First-principles data

| Compound | Case | Functional | Remark | Result |
|---|---|---|---|---|
| aqueous-phase scission of the Si-C linkage by OH⁻ in the Si(CH3)(OH)2-CH3 cluster representing an organosilicate low-κ dielectric | 1 M etchant, 3 more waters treated explicitly, associative channel | PBE0-D3(BJ)/SMD//B3LYP-D4 | this method missed its lab check | ΔGRC relative to isolated reactants (T = 25 °C) -2.4 kJ mol⁻¹; Gibbs free energy of the first transition state (Si-O bond formation) relative to the separated reactants at 25 °C 71.2 kJ mol⁻¹; relative Gibbs energy of the intermediate adduct (25 °C, separated reactants taken as zero) 63.5 kJ mol⁻¹; ΔG(isolated reactants → transition state 2) for Si–C cleavage accompanied by H transfer at 25 °C 137.6 kJ mol⁻¹; ΔGPC relative to isolated reactants (T = 25 °C) -88.4 kJ mol⁻¹ |
| wet-etch step in which aqueous HF2⁻ and NH4⁺ together break the Si-Ge bond of the SiGe model SiH2(OH)-GeH3 | 3 extra explicit H2O, [preassociated etchant] = 1 M, associative mechanism | ωB97M-V/C-PCM//B3LYP-D4 | this method missed its lab check | ΔGRC relative to isolated reactants (T = 25 °C) 24.9 kJ mol⁻¹; Gibbs activation energy ΔG‡ of TS1 measured from the separate reactants (2 H transfers with formation of the Si-F bond, 25 °C) 65.3 kJ mol⁻¹; relative free energy ΔG of the adduct IM1 at 25 °C (separated reactants taken as zero) 37.8 kJ mol⁻¹; ΔG of TS2 vs. separated reactants (Si–Ge cleavage, 25 °C) 48.6 kJ mol⁻¹; second-intermediate free energy referenced to the free reactants (bond broken, entering group bonded to the centre, 25 °C) 37.7 kJ mol⁻¹; free energy of the third transition state (3 hydrogen transfers) relative to the isolated reactants at 25 °C 44.3 kJ mol⁻¹ |
| the aqueous cleavage of the Ge-Si bond of Ge(OH)2-Si on an edge of a ten-atom cage cut from silicon and capped with H, as on a (100) face, with Si elsewhere (a cluster model of SiGe) by HF2⁻ | 3 further explicit waters, etchant at 1 mol/L, associative path | ωB97M-V/C-PCM//B3LYP-D4 | this method missed its lab check | ΔGRC relative to isolated reactants (T = 25 °C) 13.4 kJ mol⁻¹; Gibbs free energy of the first transition state (Ge-F bond formation) relative to the separated reactants at 25 °C 46.3 kJ mol⁻¹; relative free energy ΔG of the adduct IM1 at 25 °C (separated reactants taken as zero) 31.4 kJ mol⁻¹; ΔG of TS2 vs. separated reactants (Ge–Si cleavage, 25 °C) 97.1 kJ mol⁻¹; second-intermediate free energy referenced to the free reactants (bond broken, entering group bonded to the centre, 25 °C) 94.5 kJ mol⁻¹; free energy of the third transition state (3 hydrogen transfers) relative to the isolated reactants at 25 °C 119.3 kJ mol⁻¹ |
| aqueous cleavage of the Ge-Ge bond of GeH3-GeH3 (a cluster model of germanium) by water (helped by NH3) | explicit solvation by 3 extra waters, 1 molar etchant, direct channel, not via an adduct | r2SCAN-D4/SMD//B3LYP-D4 | this method missed its lab check | ΔGRC relative to isolated reactants (T = 25 °C) 25.9 kJ mol⁻¹; Gibbs free energy of TS1 (Ge–O formation, Ge–Ge cleavage and H transfer) relative to the separated reactants at 25 °C 119.8 kJ mol⁻¹; ΔG(separated reactants → intermediate) at 25 °C, with the bond cleaved and a new substituent on the central atom 105.8 kJ mol⁻¹; ΔG of TS2 vs. separated reactants (H transfer, 25 °C) 115.5 kJ mol⁻¹; ΔGPC relative to isolated reactants (T = 25 °C) 41.8 kJ mol⁻¹ |
| H3PO4-mediated Zn–Te bond scission in the ZnTe model cluster Zn(OH)(H2O)2-TeH in water | microsolvated by 3 extra waters, 1 mol/L etchant, metal binds the entering ligand first | r2SCAN-D4/SMD//B3LYP-D4 | this method missed its lab check; includes the metal's uptake of water; the metal may hold too few waters | ΔGRC relative to isolated reactants (T = 25 °C) -47.7 kJ mol⁻¹; Gibbs free energy of the first transition state (Zn-O bond formation) relative to the separated reactants at 25 °C -22.9 kJ mol⁻¹; relative free energy of the pre-cleavage intermediate carrying a new non-aqua ligand on the metal (25 °C, sum of isolated reactants set to zero) -61.4 kJ mol⁻¹; ΔG of TS2 vs. separated reactants (Zn–Te cleavage, 25 °C) -15.4 kJ mol⁻¹; ΔGPC relative to isolated reactants (T = 25 °C) -29.9 kJ mol⁻¹ |
| Si–Ge bond cleavage in SiH2(GeH3)-GeH3 (a cluster model of SiGe) by HF2⁻ in aqueous solution | 1 M etchant, 2 more waters treated explicitly, associative channel | r2SCAN-D4/SMD//B3LYP-D4 | this method missed its lab check | ΔGRC relative to isolated reactants (T = 25 °C) 27.7 kJ mol⁻¹; Gibbs free energy of the first transition state (Si-F bond formation) relative to the separated reactants at 25 °C 58.1 kJ mol⁻¹; relative free energy ΔG of the adduct IM1 at 25 °C (separated reactants taken as zero) 56.0 kJ mol⁻¹; second-intermediate free energy referenced to the free reactants (bond broken, entering group bonded to the centre, 25 °C) 79.8 kJ mol⁻¹; free energy of TS3 with respect to the isolated reactants at 25 °C for Si–F bond formation with 2 hydrogen transfers 81.6 kJ mol⁻¹; ΔGPC relative to isolated reactants (T = 25 °C) -42.2 kJ mol⁻¹ |
| hydrolytic cleavage of the silicon–germanium bond of the SiGe model compound Si(OH)3-GeH3 facilitated by aqueous H3PO4 | 1 M etchant, 3 more waters treated explicitly, associative channel | PBE0-D3(BJ)/SMD//B3LYP-D4 | this method missed its lab check | ΔGRC relative to isolated reactants (T = 25 °C) 8.7 kJ mol⁻¹; Gibbs free energy of the first transition state (Si-O bond formation) relative to the separated reactants at 25 °C 67.7 kJ mol⁻¹; relative free energy ΔG of the adduct IM1 at 25 °C (separated reactants taken as zero) 65.5 kJ mol⁻¹; ΔG_TS2 (Si-Ge breaking + H transfer, T = 25 °C, relative to the free reactants) 84.9 kJ mol⁻¹; second-intermediate free energy referenced to the free reactants (bond broken, entering group bonded to the centre, 25 °C) 61.8 kJ mol⁻¹; free energy of the third transition state (2 hydrogen transfers) relative to the isolated reactants at 25 °C 57.7 kJ mol⁻¹ |
| Si(OH)3-OH + H2O (NH3-assisted) in water, Si-O bond cleavage | 1 M etchant, 3 more waters treated explicitly, associative channel | r2SCAN-D4/SMD//B3LYP-D4 | this method missed its lab check | ΔGRC relative to isolated reactants (T = 25 °C) 9.2 kJ mol⁻¹; Gibbs free energy of the first transition state (Si-O bond formation) relative to the separated reactants at 25 °C 54.9 kJ mol⁻¹; relative free energy ΔG of the adduct IM1 at 25 °C (separated reactants taken as zero) 45.5 kJ mol⁻¹; ΔG(separated reactants → adduct Int2) at 25 °C 37.2 kJ mol⁻¹; G(INT3, adduct) − G(separated reactants) at 25 °C 45.8 kJ mol⁻¹; G(TS4) − G(separated reactants) for Si-O cleavage at 25 °C 58.0 kJ mol⁻¹ |
| the aqueous cleavage of the Si-Si bond of SiF3-SiH3 (a cluster model of silicon) by water (helped by NH3) | 3 further explicit waters, etchant at 1 mol/L, associative path | ωB97M-V/C-PCM//B3LYP-D4 | this method missed its lab check | ΔGRC relative to isolated reactants (T = 25 °C) 23.6 kJ mol⁻¹; Gibbs activation energy ΔG‡ of TS1 measured from the separate reactants (2 H transfers with formation of the Si-O bond, 25 °C) 33.2 kJ mol⁻¹; relative free energy ΔG of the adduct IM1 at 25 °C (separated reactants taken as zero) -26.0 kJ mol⁻¹; free energy of the Si–Si cleavage transition state TS2 at 25 °C relative to the reactants at infinite separation 47.9 kJ mol⁻¹; second-intermediate free energy referenced to the free reactants (bond broken, entering group bonded to the centre, 25 °C) 38.1 kJ mol⁻¹; free energy of the third transition state (2 hydrogen transfers) relative to the isolated reactants at 25 °C 35.3 kJ mol⁻¹ |
| Si–H bond cleavage in SiF3-H by NH2O⁻ in aqueous solution | 1 M etchant, 3 more waters treated explicitly, associative channel | LC-ωPBE-D3(BJ)/SMD//B3LYP-D4 | this method missed its lab check | ΔGRC relative to isolated reactants (T = 25 °C) 38.3 kJ mol⁻¹; relative free energy ΔG of the adduct IM1 at 25 °C (separated reactants taken as zero) -71.5 kJ mol⁻¹; ΔG(separated reactants → transition state 2) for forming the Si–O bond at 25 °C -50.8 kJ mol⁻¹; ΔG(separated reactants → adduct Int2) at 25 °C -51.5 kJ mol⁻¹; G(TS3, H transfer) − G(isolated reactants) at 25 °C -54.4 kJ mol⁻¹; G(INT3, adduct) − G(separated reactants) at 25 °C -71.2 kJ mol⁻¹ |
| the aqueous cleavage of the Al-N bond of AlCl2(H2O)-NH2 (a cluster model of AlN) by HBr | 3 further explicit waters, etchant at 1 mol/L, its parts already together, a path on which the metal first binds the new group | ωB97M-V/SMD//B3LYP-D4 | this method missed its lab check; includes the metal's uptake of water; the metal may hold too few waters | ΔGRC relative to isolated reactants (T = 25 °C) -42.9 kJ mol⁻¹; Gibbs free energy of the first transition state (Al-Br bond formation) relative to the separated reactants at 25 °C -8.7 kJ mol⁻¹; relative free energy of the pre-cleavage intermediate carrying a new non-aqua ligand on the metal (25 °C, sum of isolated reactants set to zero) -11.8 kJ mol⁻¹; ΔG_TS2 (Al-N breaking + H transfer, T = 25 °C, relative to the free reactants) 50.1 kJ mol⁻¹; ΔGPC relative to isolated reactants (T = 25 °C) -9.8 kJ mol⁻¹ |
| aqueous InCl2(H2O)-NHIn(OH)2(H2O) + HF + H3O⁺ reaction (In–N cleavage, InN cluster model) | explicit solvation by 3 extra waters, 1 molar etchant in preassociated form, bond from metal to entering group formed first | ωB97M-V/C-PCM//B3LYP-D4 | this method missed its lab check; includes the metal's uptake of water; the metal may hold too few waters; forms with a further bridge, which can be much lower, were left out | ΔGRC relative to isolated reactants (T = 25 °C) -117.5 kJ mol⁻¹; Gibbs free energy of the first transition state (In-F bond formation) relative to the separated reactants at 25 °C -106.0 kJ mol⁻¹; relative free energy of the pre-cleavage intermediate carrying a new non-aqua ligand on the metal (25 °C, sum of isolated reactants set to zero) -125.6 kJ mol⁻¹; ΔG_TS2 (In-N breaking + H transfer, T = 25 °C, relative to the free reactants) -60.9 kJ mol⁻¹ |
| the aqueous cleavage of the Si-Br bond of Si(SiH3)3-Br (a cluster model of silicon after a halogen's etch) by acid hydrolysis with H3O⁺ | 1 further explicit water, etchant at 1 mol/L, associative path | r2SCAN-D4/SMD//B3LYP-D4 | this method missed its lab check; with so few waters the separated reactants lie too high, so the etchant seems too reactive | ΔGRC relative to isolated reactants (T = 25 °C) 41.0 kJ mol⁻¹; relative Gibbs energy of the intermediate adduct (25 °C, separated reactants taken as zero) 89.1 kJ mol⁻¹; ΔGPC relative to isolated reactants (T = 25 °C) 86.8 kJ mol⁻¹ |
| aqueous cleavage of the Si-O bond of Si(CH3)2-O in the ring Si(CH3)2O(SiH2O)3 (a cluster model of a low-k organosilicate) by water (helped by H3PO4) | explicit solvation by 3 extra waters, 1 molar etchant, direct channel, not via an adduct | LC-ωPBE-D3(BJ)/SMD//B3LYP-D4 | this method missed its lab check | ΔGRC relative to isolated reactants (T = 25 °C) 18.8 kJ mol⁻¹; G(TS) − G(separated reactants) at 25 °C for forming Si-O, breaking Si-O and transferring 2 H 98.7 kJ mol⁻¹; ΔGPC relative to isolated reactants (T = 25 °C) 30.6 kJ mol⁻¹ |
| the aqueous cleavage of the Si-N bond of Si(NH2)3-NH2 (a cluster model of silicon nitride) by HF2⁻ | no further explicit waters, etchant at 1 mol/L, associative path | LC-ωPBE-D3(BJ)/SMD//B3LYP-D4 | this method missed its lab check; with so few waters the separated reactants lie too high, so the etchant seems too reactive | ΔGRC relative to isolated reactants (T = 25 °C) 24.7 kJ mol⁻¹; Gibbs free energy of the first transition state (Si-F bond formation) relative to the separated reactants at 25 °C 70.3 kJ mol⁻¹; relative free energy ΔG of the adduct IM1 at 25 °C (separated reactants taken as zero) 7.8 kJ mol⁻¹; ΔG(separated reactants → adduct Int2) at 25 °C 8.3 kJ mol⁻¹; ΔG of TS2 vs. separated reactants (Si–N cleavage, 25 °C) 37.5 kJ mol⁻¹; ΔGPC relative to isolated reactants (T = 25 °C) -27.0 kJ mol⁻¹ |
| aqueous Si-Si bond cleavage of SiF-Si by OH⁻ plus N(CH3)4⁺, ten-atom silicon cage capped with H, corner site, as on the (111) face (cluster model) | 3 extra explicit H2O, [preassociated etchant] = 1 M, associative mechanism | r2SCAN-D4/SMD//B3LYP-D4 | this method missed its lab check | ΔGRC relative to isolated reactants (T = 25 °C) 28.0 kJ mol⁻¹; Gibbs free energy of the first transition state (Si-O bond formation) relative to the separated reactants at 25 °C 42.5 kJ mol⁻¹; relative Gibbs energy of the intermediate adduct (25 °C, separated reactants taken as zero) -15.3 kJ mol⁻¹; G_TS2 − ΣG(isolated reactants) at 25 °C (cleavage of the Si–Si bond and transfer of H) 5.0 kJ mol⁻¹; ΔGPC relative to isolated reactants (T = 25 °C) -87.2 kJ mol⁻¹ |